Calculated properties

Formula; Symmetry; Case; experiment; Method; Result
hexagonal La5AgPb3; P63/mcm, hexagonal; +0.8% equibiaxial strain in (10-10); -; MACE-MPA-0 (machine-learned potential); volume 33.0 Å³ per atom
PtSe2; -; sheet, in-plane uniaxial ε = -0.5%, ⊥ shortest lattice translation; -; HSEsol; computed smallest direct gap 2.209 eV
hexagonal MoSSe; P63mc, hexagonal; under uniaxial strain of -0.8% in the [1-100] direction; -; PET-OMat-S+D3(BJ) (machine-learned potential); volume 18.4 Å³ per atom
tetragonal Rb2NaGdF6; I4/m, tetragonal; -; -; PBE+U; largest spin moment on one atom 6.830 μB
orthorhombic ZnGeN2; Ima2, orthorhombic; -; -; PET-OMAD-S (machine-learned potential); energy of formation 0.11 eV per atom
wurtzite Si0.5Ge0.5; P63mc, hexagonal; -; -; MACE-MPA-0 (machine-learned potential); volume 21.9 Å³ per atom
orthorhombic V8N5; Cmmm, orthorhombic; -; -; PET-OMat-S (machine-learned potential); volume 10.1 Å³ per atom
rhombohedral Al2Se3; R3, rhombohedral; -; Al2Se3 (defect wurtzite, P63mc): band gap 3.1 eV (300 K); GLLB-SC; computed smallest direct gap 2.742 eV
orthorhombic RuCuAl2; Amm2, orthorhombic; -; -; DFT-PBE; density of states within about 0.4 eV of the Fermi level 0.330 states/eV per atom
cubic AgAl5S8; F-43m, cubic; -; -; DFT-PBE; computed band gap 1.26 eV
cubic HTlO2; Pa-3, cubic; -; -; DFT-PBEsol; bulk modulus 135 GPa
kappa-Al2O3; -; +2% equibiaxial strain in (001); unstrained Al2O3 (α, corundum, R-3c): band gap 8.75 eV; r²SCAN+D3(BJ)-ATM; computed smallest direct gap 5.668 eV
orthorhombic ordered Ba0.5Sr0.5TiO3; Imm2, orthorhombic; -; -; DFT-PBEsol; mean electron mass 0.62 electron masses
monoclinic Zr3VS8; P2/m, monoclinic; -; -; PBE+D3(BJ); net moment 0.08 μB per atom
trigonal ordered In0.75Ga0.25Se0.75S0.25; P3m1, trigonal; external pressure of 8 GPa; -; PBE+D3(BJ); "lattice constant a 3.743 Å; lattice constant c 15.24 Å; density 6.136 g/cm³; mean distance to the nearest neighbour 2.511 Å; shortest distance from Se to its first shell of neighbours 2.441 Å; longest distance from Se to its first shell of neighbours 2.578 Å"
trigonal LaLuS3; P3m1, trigonal; -; -; PET-OMat-S (machine-learned potential); "elastic constant C11 86.52 GPa; elastic constant C12 69.37 GPa; elastic constant C13 49.66 GPa; elastic constant C33 66.62 GPa; elastic constant C44 33.94 GPa"